We ran transition-state theory on rev-vdW-DF2//r²SCAN+rVV10 on the reaction O-GeMe3* + H → O-GeMe2* + CH4 (ligand's removal by a hydrogen atom; following O-H* + GeMe4 → O-GeMe3* + CH4; the grafted Ge is bonded to one O of the surface) on OH-terminated α-cristobalite SiO2(101) with 4.9 OH nm⁻² as single silanols (1.63 nm² surface cell) (remark: not checked against measurements) and found that its log10 of the rate of crossing the barrier in s⁻¹ (from the gas at 1 Torr, per free site, 100 °C) is -0.7, its log10 of the rate of crossing the barrier in s⁻¹ (from the gas at 1 Torr, per free site, 200 °C) is 0.5, its log10 of the rate of crossing the barrier in s⁻¹ (from the gas at 1 Torr, per free site, 300 °C) is 1.3 and its log10 of the rate of crossing the barrier in s⁻¹ (from the gas at 1 Torr, per free site, 400 °C) is 1.8.
When the recoil ejection of AlF from the surface of reconstructed OH-terminated amorphous Al2O3 surface after OH-to-F exchange at 5.4 nm⁻² (21.57 eV recoil along the outward surface normal applied to AlF as a unit, bridging ligands included, 3 Al-O and 1 F-Al surface bonds, Al 2.24 Å beneath the topmost atom, 1.11 nm² supercell, T = 0 K, single MD trajectory, fragment taken as the kicked atoms with any ligands carried along, less any that detached) is calculated with r²SCAN molecular dynamics (remark: a learned potential made the glass), the force pulling the departing fragment back (at 52.05 fs) is 7.60 eV/Å and the force pulling the departing fragment back (at 75.19 fs) is 2.95 eV/Å.
When Pd on Ga's site in luzonite Ga3AlAs4 (space group P-43m) (an ordered alloy) is calculated with r²SCAN (remark: the spin is unsure), the unpaired electrons (charge +1) is 2, the unpaired electrons (charge -2) is 1 and the local moment on the Pd atom (charge +1, in its PAW sphere) is 0.48 μB.
When a substitutional Pd impurity at the Sn site in Zn2SnO4 (space group P4122, no. 91) is calculated with r²SCAN (remark: the spin is unsure), the unpaired electrons (charge +1) is 1, the unpaired electrons (charge 0) is 0.0, the unpaired electrons (charge -1) is 1, the local moment on the Pd atom (charge +1, in its PAW sphere) is 0.09 μB and the local moment on the Pd atom (charge -1, in its PAW sphere) is 0.61 μB.
When the vacancy–W complex (V_O–W_Hf) in monoclinic HfO2 (charge +1, spin 1/2, on the O site with 4 Hf at a mean 2.20 Å, about C1 symmetry, nucleus: W with 6 O at 1.94 to 2.21 Å, part of the defect and with the most spin) is calculated with HSE, the net spin on the atom (in its Voronoi cell) is 0.854 electrons, the net s spin on the atom (in its PAW sphere) is 0.056 electrons, the net p spin on the atom (in its PAW sphere) is 0.003 electrons and the net d spin on the atom (in its PAW sphere) is 0.793 electrons.
When the Ti–P complex (Ti_Si–P_C) in 4H-SiC (ground-state structure at each charge state q) is calculated with DD-r²SCAN (remark: not checked against measurements), the relaxation volume (charge 0) is 16.9 Å³, the slope of the formation energy with tensile biaxial strain in the (001) plane (charge 0) is -581 meV/%, the slope of the formation energy with tensile strain under uniaxial stress along [100] (charge 0, minimum over orientations) is -237 meV/% and the slope of the formation energy with tensile strain under uniaxial stress along [100] (charge 0, maximum over orientations) is -220 meV/%.
We ran r²SCAN+rVV10 on one Ar atom in amorphous-phase Sc2O3 (remark: not checked against measurements; a learned potential made the glass; in some cells a lower path may be missing, or what the saddle joins is unconfirmed, or the top is approximate, as no saddle converged, or the gas only turns or shifts at the saddle) and found that its barrier to permeation (highest point of the easiest path through the glass, relative to the free gas, median over 5 cells) is 4.84 eV, its barrier to permeation with zero-point energy (highest point of the easiest path through the glass, relative to the free gas, median over 5 cells) is 4.88 eV, its barrier to diffusion (highest point of the easiest path through the glass, relative to the lowest site, median over 5 cells) is 3.21 eV and its barrier to diffusion with zero-point energy (highest point of the easiest path through the glass, relative to the lowest site, median over 5 cells) is 3.21 eV.
When a substitutional Y impurity at the Ta site in TaN (space group P-6m2, no. 187) (element-rich limits at μi = μi(pure element) or where a vacancy formation energy reaches zero, other compounds neglected) is calculated with r²SCAN (remark: not checked against measurements), the solution energy (Ta-rich, Y from bulk Y) is 1.69 eV and the solution energy (N-rich, Y from bulk Y) is -0.97 eV.
When the gas-phase dissociation SnMe3(SMe) → SnMe3 + SMe is calculated with CCSD(T)//ωB97X-D3(BJ) (remark: not checked against measurements), the bond dissociation energy at 0 K is 3.13 eV.
When tantalum at the coincidence-lattice interface of rhodium (111) with the (0001) face of β-phase Si3N4 (areal solute density 1/1.56 nm⁻², commensurate 25:3 surface cells, θ = 30°, ε(Si3N4) = 2%, 2%) is calculated with RPBE (remark: not checked against measurements; an idealized interface, with no sites tried inside the Si3N4), the segregation energy from a substitutional site in bulk Rh (negative if bound) (most stable site) is -0.54 eV.
We ran r²SCAN on a Zn atom (bonded to 4 O at 1.94 to 2.00 Å) in amorphous In-Zn oxide (In:Zn = 1:2) (defect-free, quenched sample 7) (remark: such values missed their lab check; a learned potential made the glass; the sign means little, as η is near 1) and found that its quadrupole coupling C_Q of ⁶⁷Zn is -16.5 MHz and its field-gradient asymmetry η is 0.90.
When C on O's site in monoclinic ZrO2 (space group P21/c) (on the O site with 3 Zr neighbours at a mean 2.09 Å, net spin 1 μB at charge +1 and 0 μB at charge 0, in a metastable form at charge 0) is calculated with r²SCAN + one-dimensional multiphonon theory with HSE06 coupling (remark: one charge is never the lowest (negative U); other routes probably dominate; depends on where the coupling is taken; such values missed their lab check badly, and real capture can be far faster), the direct multiphonon capture cross-section at 300 K (electron capture at charge +1) is 2.8e-16 cm².
When the H–W complex (H_i–W_Hf) in HfZrO4 (space group Pc, no. 7) (net spin moment: 1 μB for charge 0, 2 μB for charge -1, metastable defect configuration for charge -1) is calculated with DD-r²SCAN (remark: the carrier changes its orbital on the way; one vibration describes it poorly; the host also self-traps holes; such barriers missed their lab check, and real ones can be far lower), the Marcus capture barrier (hole capture at charge -1) is 1.43 eV.
When near-interfacial nitrogen vacancy in the Si3N4/Si(001) system (2.1 Å from interface 1 on the amorphous Si3N4 side) is calculated with TASK (remark: one site in one model; one charge is only metastable; the same calculation in HSE06 missed its lab check), the transition level above valence band of Si (0/-1) is 1.18 eV.
We ran DD-r²SCAN on Ir on Ga's site in beta-Ga2O3 (space group C2/m) (on the Ga site with 6 O neighbours at a mean 2.00 Å, net spin 2 μB at charge +2 and 1 μB at charge +1) and found that its transition level above valence band (+2/+1) is 1.62 eV and its transition level below conduction band (+2/+1) is 3.92 eV.
We ran RPBE on Zn diffusion in bulk Ru (remark: the same calculation in r2SCAN missed its lab check) and found that its activation energy including any defect formation is 4.41 eV.
We ran r²SCAN+rVV10 on a free-standing (001) film of 6 cation layers cut from α-PbO2-type (Pbcn) TiO2 (indexed on a 4.5 × 5.5 × 4.9 Å cell, 2×1 cell, with 3 H2O taken up on each face per 50 Å² cell) (remark: not checked against measurements) and found that its mean bond length of O bound to 2 cations (at the surface) is 1.86 Å, its mean Bader charge of O bound to 2 cations (at the surface) is -1.13 e, its mean bond length of O bound to 3 cations (at the surface) is 1.99 Å, its mean Bader charge of O bound to 3 cations (at the surface) is -1.20 e, its mean bond length of OH bound to 1 cation (at the surface) is 1.94 Å and its mean Bader charge of OH bound to 1 cation (at the surface) is -0.63 e.
We ran r²SCAN+rVV10 on the reaction Sn-O + NH3 → Sn-NH2 + H-O of one molecule with one Sn-O bond in amorphous-phase ZnSnO3 (attack at the Sn of one SnO6 unit, on a typical 2.03 Å bond whose leaving O is linked to 1 Zn and 2 Sn at 106° and 128° to it) (remark: a learned potential made the glass; other bonds change too; rough, as the saddle's unstable mode wasn't resolved; the energy may include a settling of the glass; a higher saddle may lie on the way) and found that its zero-point correction to the transition-state energy (relative to the free gas and the empty glass) is 0.10 eV.
When an O atom (bonded to 4 In; 3.40 Å from the defect) at an O vacancy (charge +2; the missing O was bonded to 4 In; nearest metals In at 2.5 Å, In at 2.5 Å, In at 2.5 Å, In at 2.7 Å and In at 3.5 Å) in In2O3 with an amorphous structure is calculated with r²SCAN (remark: such values missed their lab check; a learned potential made the glass), the quadrupole coupling C_Q of ¹⁷O is -0.78 MHz and the field-gradient asymmetry η is 0.72.
When a Ga atom (bonded to 4 O at 1.83 to 1.88 Å) (the higher in coupling of 2 such) in amorphous ternary oxide containing indium and gallium in a mole ratio of 1 to 1 (pristine, quenched model 6) is calculated with HSE06 on r²SCAN geometries (remark: such values missed their lab check; a learned potential made the glass), the quadrupole coupling C_Q of ⁷¹Ga is 27.0 MHz.
When an In atom (bonded to 5 O; 3.42 Å from the defect) at an O vacancy holding two H (charge +2; as one H on metal and a hydroxyl; the missing O was bonded to 1 In and 2 Ga; nearest metals Ga at 1.9 Å, In at 2.1 Å, Ga at 2.5 Å, In at 3.1 Å and Ga at 3.5 Å) in amorphous In-Ga-Zn-O (In:Ga:Zn = 2:3:1) is calculated with LAK on r²SCAN geometries (remark: such values missed their lab check, which had only other elements; a learned potential made the glass), the quadrupole coupling C_Q of ¹¹⁵In is 173 MHz.
We ran ωB97M-V//ωB97X-D3(BJ) on gaseous Pt(NH2)2F4 (remark: spin-contaminated; a species has a lower, rearranged form) and found that its energy of the triplet relative to the singlet is 4.4 kJ/mol.
When an O atom (bonded to 1 In, 1 Ga and 1 Zn; to 1 In, 1 Ga and 2 Zn without the defect; 2.74 Å from the defect) at an O vacancy (charge +2; the missing O was bonded to 3 In; nearest metals In at 2.0 Å, In at 2.3 Å, In at 2.4 Å, Ga at 3.1 Å and Ga at 3.4 Å) in amorphous In-Ga-Zn-O (In:Ga:Zn = 3:2:1) is calculated with LAK on r²SCAN geometries (remark: such values missed their lab check; a learned potential made the glass), the quadrupole coupling C_Q of ¹⁷O is 4.71 MHz.
We ran r²SCAN on an O atom (bonded to 1 In and 2 Ga; to 2 In and 2 Ga without the defect; 3.12 Å from the defect) at an O vacancy (charge +2; the missing O was bonded to 1 In, 1 Ga and 1 Zn; nearest metals Zn at 2.4 Å, Ga at 2.8 Å, In at 2.9 Å, Ga at 3.1 Å and Ga at 3.2 Å) in amorphous In-Ga-Zn oxide (In:Ga:Zn = 1:2:1) (remark: such values missed their lab check; a learned potential made the glass; the sign means little, as η is near 1) and found that its quadrupole coupling C_Q of ¹⁷O is -2.80 MHz and its field-gradient asymmetry η is 0.97.
When a C atom (in C2H4; bonded to 2 H and C, and to Si of the surface; one of 2 alike) of reacted C2H4 (inserted into a surface Si-Si bond) on Si(100)-2×1 surface saturated with H–Si–Si–NH2 dimers, all oriented the same way within a row (coverage 0.85 × 10¹⁴ cm⁻²) is calculated with HSE06 ΔSCF on r²SCAN+rVV10 geometries (remark: other products may be lower), the core-level C 1s binding energy (from the vacuum level of the adsorbate-free surface, calibrated to one measured line) is 288.40 eV.
We ran HSE on Pd_i diffusion in alpha-quartz GeO2 (space group P3121, no. 152) (path: the lowest for long-range travel along one line, charge 0) (remark: a rival form or path lies close; not checked against measurements) and found that its lowest principal value of the saddle's elastic dipole less the ground state's orientation average (positive if it expands the crystal) is -4.4 eV, its middle principal value of the saddle's elastic dipole less the ground state's orientation average (positive if it expands the crystal) is 2.2 eV and its highest principal value of the saddle's elastic dipole less the ground state's orientation average (positive if it expands the crystal) is 2.5 eV.
When a C atom (in C8H24N4Ta; bonded to 3 H and N; one of 8 alike) of reacted Ta(NMe2)5 (split into C8H24N4Ta (on Rh) and C2H6N (on Rh)) on clean Rh(111) (coverage 1.01 × 10¹⁴ cm⁻²) is calculated with PBEsol ΔSCF on r²SCAN+rVV10 geometries (remark: not checked against measurements; other products may be lower; the hole is probably overscreened in this small cell; a charge-transfer final state, so the main line may lie higher), the core-level C 1s binding-energy shift (relative to C bonded to 3 H and N in gaseous Ta(NMe2)5, after adding the adsorbate-free surface's work function) is 0.66 eV.
When aqueous acid attack by H3O⁺ on cluster-modeled SiO2 (SiF3-OSi(OH)3) with hydrolytic Si-O bond rupture (1 explicit waters added, 1 mol/L etchant, associative (A) path, not the lowest-lying path found) is calculated with PBE0-D3(BJ)/SMD//B3LYP-D4 (remark: this method missed its lab check; with so few waters the barrier may be far off), the Gibbs energy barrier at 25 °C (largest rise from the reactants or any minimum reached first) is 105.6 kJ/mol.
When the reaction C6H6* → cyclo[CCHCHCHCHCH]* + H* on Ru/Si-terminated CsCl-type RuSi(110) precovered with 14.4 Si per nm² (0.97 nm² surface supercell) is calculated with optB88-vdW//rev-vdW-DF2 (remark: the same calculation in rev-vdW-DF2 missed its lab check on clean surfaces' barriers; the surface itself rearranges), the reverse activation barrier from the separately adsorbed products is 1.55 eV.
We ran rev-vdW-DF2 on the band of the antisymmetric Ti-N stretch of N bonded to Mo and five Ti (mixed with the N-Mo stretch of Mo bonded to Cl, N and two O; the higher in wavenumber of 2 such; one mode per cell) at the reacting site after the step MoO2Cl2 → MoO2Cl* + Cl* on pristine TiN(100) (1.2 nm² supercell) (remark: the product may have lower forms) and found that its mean length of the stretching bonds is 2.111 Å.
When the reaction NH3* → NH2* + H* on Ir(211) precovered with 1.6 hfac per nm² (1.82 nm² cell, hfac: hexafluoroacetylacetonate) is calculated with RPBE//rev-vdW-DF2, the activation barrier from the adsorbed reactant is 1.21 eV and the reverse activation barrier from the separately adsorbed products is 1.44 eV.
We ran RPBE on B diffusion along the coincidence interface of Mo(110) with Si-terminated 3C-SiC(111) (matched at 6:5 surface cells, rotated by 19.5°, SiC strained by 2.3% and 0.2%) (remark: the same calculation in r2SCAN missed its lab check; an idealized interface; some host atoms leave their sites in the lowest form) and found that its segregation energy from its most stable site in bulk Mo (negative if bound) is -1.89 eV.